Q: What does r2SCAN on HSE06 geometries give for Mn on C's site in C in Fd-3m (charge +1, spin 1, about C3v symmetry, nucleus: C with 4 C at 1.51 to 1.55 Å, 2.56 Å from the atom with the most spin, mean of 12 alike) (remark: in a test radical the isotropic part was over 25% off the all-electron value)?
A: The isotropic ¹³C hyperfine coupling constant is 12.0 MHz and the ¹³C anisotropic hyperfine parameter b (A∥ = a + 2b) is 1.78 MHz.

Q: What does DFT (r2SCAN) give for an O atom (bonded to 1 In and 2 Ga; 3.20 Å from the defect) at an O vacancy (charge 0; the missing O was bonded to 1 In and 2 Ga; nearest metals Ga at 1.6 Å, Ga at 1.6 Å, In at 2.3 Å, Ga at 3.5 Å and Ga at 3.8 Å) in a-In–Ga–Zn–O with cation ratio In:Ga:Zn = 2:3:1 (remark: such values missed their lab check; a learned potential made the glass)?
A: The ¹⁷O C_Q is 6.24 MHz and the EFG asymmetry parameter η is 0.57.

Task: estimate the DFT (r2SCAN) result for theta-phase CuAl2, (112)[1-10] symmetric tilt GB, Ag on Al site (substituted for the most compressed Al atom, one solute atom per 0.83 nm² of grain boundary) (remark: not checked against measurements).
Answer: ΔE_seg from a substitutional site in bulk CuAl2 (negative = attractive) -0.37 eV

Task: estimate the DFT (r2SCAN) result for C on O's site in HfO2 in Pca21 (on the O site with 4 Hf neighbours at a mean 2.18 Å, net spin 0 μB at charge +6 and 1 μB at charge +5, in a metastable form at charge +5) (remark: it has rearranged away from the named sites; one charge is never the lowest (negative U); an unsure charge correction; a lower structure may be missing; from an extrapolated curve; such values missed their lab check).
Answer: relaxation energy in charge state +5, from the equilibrium geometry of charge state +6 0.98 eV and electron–phonon coupling strength (Huang–Rhys factor) in charge state +5, from the geometry of charge state +6 28

Q: What does hybrid DFT (HSE06) give for a pair made of Li replacing Ga and Sn replacing Ga in monoclinic gallium(III) oxide (minimum-energy configuration at every charge state) (remark: not checked against measurements)?
A: The change in defect formation energy at -1.5% volumetric strain under hydrostatic deformation, charge state -1, Fermi level at the VBM is 141 meV, the change in defect formation energy at +1.5% volumetric strain under hydrostatic deformation, charge state -1, Fermi level at the VBM is -148 meV, the formation energy at -2% (001) biaxial strain relative to the unstrained crystal, charge state -1, Fermi level at the valence band maximum is 211 meV, the formation energy at +2% (001) biaxial strain relative to the unstrained crystal, charge state -1, Fermi level at the valence band maximum is -384 meV, the change in defect formation energy at -1% strain under uniaxial stress along [100], charge state -1, Fermi level at the VBM is 29 meV and the change in defect formation energy at +1% strain under uniaxial stress along [100], charge state -1, Fermi level at the VBM is -34 meV.

Q: What does r2SCAN+rVV10 give for the reaction Si-O + CH3OH → Si-OCH3 + H-O of one molecule with one Si-O bond in porous organosilicate glass (SiCOH) with a CH3:Si ratio of 2:3 (Si27C18O45H54 model) (product structure for one 1.62 Å bond taken as typical, between an attacked Si with 3 O and 1 C nearest neighbours and a leaving O with 2 Si at 150° to the bond) (remark: the glass is a bond-switching model)?
A: The distance between the attacked Si and the leaving O is 3.31 Å, the interatomic distance from the attacked Si center to the O of the reacting molecule is 1.65 Å, the separation between the incoming molecule's O and the transferred H is 1.60 Å and the distance between the leaving O and the transferred H is 0.98 Å.

Task: estimate the DFT (r2SCAN) result for a Ga atom (with a share of the trapped electrons; neighbours O at 1.89, 1.91 and 1.95 Å; nearest metal In at 2.66 Å; 1.62 Å from the defect) at an O vacancy holding one H (charge -1; as H on metal; the missing O was bonded to 3 In and 1 Ga; nearest metals Ga at 1.6 Å, In at 1.8 Å, In at 2.3 Å, In at 2.7 Å and In at 3.4 Å) in a-In–Ga–Zn–O with cation ratio In:Ga:Zn = 3:1:1 (remark: a learned potential made the glass; metals trap two of the electrons, and in HSE06 such forms are almost never as stable as charge +1).
Answer: increase in s-electron count within the atomic sphere relative to the same atom without the defect 0.13

Task: estimate the r2SCAN ΔSCF result for an Al atom (bonded to 1 F at 1.95 Å and 8 Ti at 2.72 to 3.19 Å; bonded to the added F; in the electrode's outer plane) at F on O's site (1.8 Å into the amorphous HfO2 from the electrode's outer plane) in a stack of non-crystalline HfO2 confined between the (001) faces of two Ti3AlC electrodes (remark: atoms' shifts narrowly missed their lab check; one small model of the interface; the stack's own moments are left out; the frozen core made Al's shifts 12% off in test molecules).
Answer: Al 2p binding energy shift with respect to the same atom without the defect 0.10 eV

Task: estimate the rev-vdW-DF2 result for a single Sc-for-Ta substitution 4.0 Å under the terminating Al plane of Al3Ta(110) (remark: this method missed its lab check on pure metals).
Answer: formation energy of substitutional Sc on the Ta site (referenced to the elemental solids) -0.15 eV

Q: What does DFT (PBEsol) give for H transport along the coincidence interface of Ru(0001) with TiN(111), N-terminated (16:13 supercell match, relative rotation 13.9°, with the strain (0.3% and 0.3%) applied to TiN) (remark: the same calculation in r2SCAN missed its lab check; an idealized interface)?
A: The migration activation energy Em of the H interstitial along [2-1-10] is 0.70 eV and the migration activation energy Em of the H interstitial along [01-10] is 0.70 eV.

Q: What does PBEsol on HSE06 geometries give for a pair made of C replacing O and La replacing Al in α-aluminum oxide in No. 167 (q = +1, S = 1/2, approximately C1 symmetry) (remark: this charge is never the stable one)?
A: The total aluminum spin population is 0.11 electrons, the total carbon spin population is 0.54 electrons, the total lanthanum spin population is 0.02 electrons and the total oxygen spin population is 0.32 electrons.

Q: What does DFT (r2SCAN) give for an O atom (bonded to 1 In and 3 Zn; 3.40 Å from the defect) at an O vacancy with one H 3.2 Å away (charge -1; as H on metal; the missing O was bonded to 4 Zn; the metals nearest to the vacant site are Zn at 1.5 Å, Zn at 1.6 Å, Zn at 2.0 Å, Zn at 2.7 Å and Zn at 3.2 Å) in amorphous In-Zn oxide (In:Zn = 1:3) (remark: not checked against measurements; a learned potential made the glass; it may ionize in a larger cell; metals trap two of the electrons, and in HSE06 such forms are almost never as stable as charge +1; without the cell's charged background, about 0.2 eV higher per unit of positive charge; with the core hole its sign may differ)?
A: The initial-state O 1s core-level binding energy shift relative to the O average in the defect-free film is -0.20 eV and the O 1s binding energy shift without final-state effects, relative to the same atom in the absence of the defect is -0.20 eV.

Task: estimate the DFT (PBEsol) result for the band of the symmetric Ge-O stretch of OH bonded to Ge (one mode per cell) at the reacting site before the step Ge-O-H* + Hf(NMe2)4 → Ge-O-Hf(NMe2)3* + HNMe2 (earlier: GeCl4 binds at O-H and loses Cl as HCl, then H2O replaces the grafted group's Cl with OH, releasing HCl (three times)) on OH-terminated α-cristobalite SiO2(101) with 4.9 single Si-OH groups per nm² (supercell cross-section 1.6 nm²) (remark: such values missed their lab check in r2SCAN+rVV10; less sure, as it couples to atoms that were held).
Answer: harmonic vibrational frequency 672 1/cm

Task: estimate the DD-PBE0 on HSE06 geometries result for Al on Si's site next to Mg on Si's site in β-Si3N4 in P63/m (charge 0, spin 1/2, about C1 symmetry, nucleus: Si with 4 N at 1.72 to 1.74 Å, 1.73 Å from the atom with the most spin, mean of 2 alike).
Answer: spin-up minus spin-down electron count in the atom's Voronoi cell -0.002 electrons

Q: What does DFT-LDA give for polar orthorhombic ZrO2 with Ce substituting for 12.5% of the cations (epitaxially strained to the (001) plane of the polar phase at 0% biaxial strain, in its own lowest-energy orientation, single Zr28Ce4O64 SQS) (remark: not checked against measurements)?
A: The shortest pseudocubic lattice parameter is 5.068 Å, the intermediate pseudo-cubic cell parameter is 5.092 Å and the largest pseudocubic lattice parameter is 5.243 Å.

Q: What does DFT (r2SCAN) give for interstitial V in W2N in I41/amd?
A: The q_Bader(V) is 0.64 e, the atomic magnetic moment of vanadium is 0 Bohr magnetons, the defect relaxation volume is 19.7 Å3, the closest V-N contact is 2.11 Å and the closest V-W contact is 2.21 Å.